DFT results

Compound  Space group  Functional  Volume per atom [Å^3/atom]
Zr3Ni4Bi2Sb2  I-42m  r²SCAN  20.8
LaYBi  Cmcm  r²SCAN+rVV10  31.2